Calculated properties

r²SCAN+rVV10 predicts that the band of the O-H stretch of weakly hydrogen-bonded OH bonded to Si (one mode per cell) at the reacting site before the step O-HfCl3* + H → O-HfCl2* + HCl (earlier: HfCl4 binds at O-H and loses Cl as HCl) on α-cristobalite SiO2(101) with 4.9 single silanols per nm² (1.6 nm² cell) has a ⟨d⟩ of the stretching bonds of 0.963 Å, a longitudinal Cartesian force constant between the bonded atoms of 48.8 eV/Å² and a H···Cl hydrogen bond distance of 2.59 Å.